According to GGA-PBE, a 2D sheet of SnSSe (remark: doubtful) has a CBM depth below vacuum of 5.45 eV.

According to GGA-PBEsol, the (100) surface of LaSi2NbO8 [I-4m2] (3.4 Å film) has a CBM depth below vacuum of 5.40 eV.

At the GGA-PBEsol level, a (11-20)-oriented surface of rhombohedral YAlO3 (yttrium orthoaluminate) [R-3c, rhombohedral] (7.9 Å thick) shows a CBM depth below vacuum of 2.49 eV.

At the HSE06@PBE level, a (100)-oriented surface of tetragonal Al2GaNP2 [I-4m2, tetragonal] (3.7 Å thick) shows a CBM depth below vacuum of 3.35 eV.

According to GGA-PBEsol, the (101) surface of InTe [I4/mcm] (8.1 Å film) has a CBM depth below vacuum of 4.07 eV.

According to PBE+D3, the (100) surface of CuInSe2 [Pmn21] (4.1 Å film) has a CBM depth below vacuum of 4.11 eV. Measurements on CuInSe2 (I-42d) find an electron affinity of 4.58 eV.

At the HSE06@PBE level, a (100)-oriented surface of orthorhombic Al4GaAs5 [Imm2, orthorhombic] (8.0 Å thick) shows a CBM depth below vacuum of 3.92 eV.

At the GGA-PBEsol level, a (10-10)-oriented surface of wurtzite magnesium telluride (11.9 Å thick) shows a CBM depth below vacuum of 3.44 eV.

According to WC, a (111)-oriented surface of cubic Cs2ZrI6 (cesium zirconium iodide) [Fm-3m, cubic] (6.7 Å thick) has a CBM depth below vacuum of 3.74 eV.

At the HSEsol level, a (11-20)-oriented surface of trigonal HgCdSeTe [P3m1, trigonal] (8.9 Å thick) shows a CBM depth below vacuum of 4.30 eV.

At the GGA-PBEsol level, a (11-20)-oriented surface of delafossite CuYO2 [R-3m, rhombohedral] (5.3 Å thick) shows a CBM depth below vacuum of 1.86 eV.

According to r²SCAN, a (11-20)-oriented surface of trigonal AlGaInAs3 [P3m1, trigonal] (6.2 Å thick) has a CBM depth below vacuum of 4.69 eV.

According to GGA-PBEsol, a 2D sheet of Pt4Se3S5 (remark: doubtful) has a CBM depth below vacuum of 4.40 eV.

According to AM05, a (11-20)-oriented surface of trigonal ZnCdS2 [P3m1, trigonal] (8.0 Å thick) has a CBM depth below vacuum of 3.81 eV.

According to revPBE+D3, a (110)-oriented surface of cubic aluminum antimonide (8.7 Å thick) has a CBM depth below vacuum of 3.98 eV. In the lab, it shows an electron affinity of 3.65 eV (single crystal, (110) face, photoelectric threshold minus gap).

At the LDA level, a 2D sheet of monoclinic Zr3S4Se2 [C2/m, monoclinic] (2-layer-thick film) shows a CBM depth below vacuum of 5.57 eV.

According to PBE+D3(BJ), a 2D sheet of trigonal ZrSSe [P3m1, trigonal] (2-layer-thick film) has a CBM depth below vacuum of 5.22 eV.

At the HSE06@PBE level, the (010) surface of BaSrF2I2 [P21/m] (6.8 Å film) shows a CBM depth below vacuum of 1.32 eV.

At the r²SCAN level, a (010)-oriented surface of monoclinic Bi4S3Te3 [Cm, monoclinic] (4.2 Å thick) shows a CBM depth below vacuum of 3.36 eV.

At the LDA level, a (10-10)-oriented surface of trigonal GaInAl2O6 [P-3m1, trigonal] (5.4 Å thick) shows a CBM depth below vacuum of 4.80 eV.

At the GGA-PBEsol level, the (10-10) surface of Al6C3SeS2 [P31m] (15.5 Å film) shows a CBM depth below vacuum of 3.28 eV.

According to PBE0@PBE, the (010) surface of LiInSe2 [Pna21] (17.1 Å film) has a CBM depth below vacuum of 3.80 eV.

At the PBE+D3 level, the (010) surface of Ga5P4As [Cm] (7.8 Å film) shows a CBM depth below vacuum of 4.12 eV.

At the HSE06@PBE level, a (110)-oriented surface of tetragonal SnS2 (tin disulfide) [I-42d, tetragonal] (11.7 Å thick) shows a CBM depth below vacuum of 4.63 eV. As measured, SnS2 (P-3m1) has an electron affinity of 4.16 eV (single crystal, 300 K, slight surface contamination, possible band bending, XPS and IPES).

According to GGA-PBEsol, Sn substituting for Bi in a sheet of BiOBr (1 in 8) (remark: doubtful) has a CBM depth below vacuum of 5.85 eV.

At the HSE06@PBE level, a (110)-oriented surface of tetragonal AgLiF2 [I-42d, tetragonal] (9.2 Å thick) shows a CBM depth below vacuum of 4.19 eV.

According to rev-vdW-DF2, a 2D sheet of trigonal Hf3Se5S [P31m, trigonal] (2-layer-thick film) has a CBM depth below vacuum of 5.21 eV.

At the HSE06@PBE level, a (100)-oriented surface of polar orthorhombic zirconia (10.6 Å thick) shows a CBM depth below vacuum of 2.68 eV. Measurements on ZrO2 (phase not stated) find an electron affinity of 2.4 eV.

At the GGA-PBE level, a (001)-oriented surface of orthorhombic SiGe [Pmma, orthorhombic] (H-passivated thin film, t = 5.6 Å) shows a CBM depth below vacuum of 3.38 eV.

According to r²SCAN, the (10-10) surface of wurtzite CdTe [P63mc] (8.1 Å film) has a CBM depth below vacuum of 3.75 eV. As measured, CdTe (zinc blende, F-43m) has an electron affinity of 4.28 eV (300 K).

At the r²SCAN level, a (11-20)-oriented surface of rhombohedral Al2O3 (alumina) [R3m, rhombohedral] (6.0 Å thick) shows a CBM depth below vacuum of 2.09 eV. Experimentally, Al2O3 (phase not stated) has an electron affinity of 1.35 eV.

At the r²SCAN level, a 2D sheet of InSe (indium monoselenide) shows a CBM depth below vacuum of 4.27 eV.